Compound	Space group	Functional	Result
CuMn3(PO4)4	Pm	r²SCAN+U	P–O nearest-neighbor distance 1.50 angstrom; Mn–O nearest-neighbor distance 1.86 angstrom; Cu–O nearest-neighbor distance 1.89 angstrom
Rb2ErInI6	R-3	r²SCAN+rVV10	Er–I nearest-neighbor distance 2.99 angstrom; In–I nearest-neighbor distance 3.37 angstrom; Rb–I nearest-neighbor distance 3.64 angstrom
Pd2Au8Zn	C2/m	r2SCAN	computed VBM–CBM gap 0.00 eV
PrP	Fm-3m	r²SCAN+rVV10	DOS at EF 0.084 per eV per atom
MoNi3Pt12	P4/mmm	r2SCAN	average partial charge on molybdenum by Bader partitioning 1.30 e; average partial charge on nickel by Bader partitioning 0.54 e; average partial charge on platinum by Bader partitioning -0.24 e
Sc4P3Te	P63/mmc	r2SCAN	ε″ (interband, 0.5 eV) 6.0; ε″ (interband, 0.75 eV) 29; ε″ (interband, 1 eV) 21; ε″ (interband, 1.25 eV) 8.4; ε″ (interband, 1.5 eV) 7.9; ε″ (interband, 2 eV) 9.3
Na4Ni7(PO4)6	Cm	r²SCAN+U	avg. Bader vol. (Na) 9.5 Å3; avg. Bader vol. (Ni) 8.9 Å3; avg. Bader vol. (P) 2.8 Å3; avg. Bader vol. (O) 14.2 Å3
CsRbTiTe3	C2/m	r²SCAN+rVV10	computed VBM–CBM gap 0.87 eV
Mg14NiAlO16	Pmmm	r²SCAN+U	shear modulus G 125 GPa; elastic modulus (E) 300 GPa; Poisson coefficient 0.20; theoretical density 3.82 g/cc; B 168 GPa; universal anisotropy index A^U 0.16
Zr4ZnAlC2	P-6m2	r2SCAN	size of the Al NMR quadrupolar coupling CQ 18.7 MHz; position of the highest-frequency peak in the aluminum NQR spectrum 5.62 MHz; EFG tensor eigenvalue Vzz for C 0.20 ×10²¹ V/m²; EFG asymmetry (C) 0.00
Ba3BiFe2O9	P-3m1	r²SCAN+U	EFG tensor eigenvalue Vzz for Bi -0.96 ×10²¹ V/m²; EFG asymmetry (Bi) 0.00; size of the Bi NMR quadrupolar coupling CQ 9.83 MHz; position of the highest-frequency peak in the bismuth NQR spectrum 1.64 MHz; EFG tensor eigenvalue Vzz for Fe 0.05 ×10²¹ V/m²; EFG asymmetry (Fe) 0.00
BaPt3Ge2	C2/m	r2SCAN	EFG tensor eigenvalue Vzz for Ba -11.3 ×10²¹ V/m²; EFG asymmetry (Ba) 0.10; size of the Ba NMR quadrupolar coupling CQ 64.6 MHz; position of the highest-frequency peak in the barium NQR spectrum 32.4 MHz
Sr2AcBiO6	P21/c	r2SCAN	electron effective mass me* along the b direction 0.63 m₀; electron effective mass me* at 15° from c 0.64 m₀; effective electron mass at 15° to the a* axis 0.72 m₀
Rb6Au2S	Pnnm	r2SCAN	Rb–S nearest-neighbor distance 3.21 angstrom; Rb–Au nearest-neighbor distance 3.48 angstrom
RbNaLiP	R3m	r²SCAN+rVV10	computed VBM–CBM gap 0.33 eV
LaGaBiSb	C2221	HSE06	bandgap calculated with spin–orbit coupling (SOC) 0.00 eV
CsZnGaBr4	P21/m	r²SCAN+rVV10 shifted to the HSE06 gap	refractive index at 589 nm for light polarized along b 1.97; RI at 589 nm (53° from the c axis) 2.00; RI at 589 nm (vibration direction 28° from a) 2.04
scandium niobate	C2/c	r2SCAN	K0 166 GPa
Pa2Se4I	Ima2	r²SCAN+rVV10	μ0M 0.057 T; spin polarisation at the Fermi level 100 %
Ta4Nb5Rh	P4/mmm	r2SCAN	spectral extent of optical hyperbolicity 0.00 eV; mean imaginary part of the interband dielectric function from 800 to 2500 nm 51
FrTl4F5	C2/m	r2SCAN	average partial charge on francium by Bader partitioning 0.90 e; average partial charge on thallium by Bader partitioning 0.82 e; average partial charge on fluorine by Bader partitioning -0.84 e
Gd6Zn23	Fm-3m	r2SCAN	average partial charge on gadolinium by Bader partitioning 1.27 e; average partial charge on zinc by Bader partitioning -0.33 e
Tl2TiCl5	Pmmm	r²SCAN+U+rVV10	conduction-band effective mass 11.00 m₀
NaNiRuF6	C2/m	r²SCAN+U	me* (DOS) 20 m₀; conduction band effective density of states Nc at 300 K 2.2e+21 per cm³; CB1–CB2 separation within the CBM spin channel 0.00 eV; separation between the spin-up and spin-down conduction band minima 0.87 eV; valence-band hole effective mass 5.2 m₀; mdh* 7.5 m₀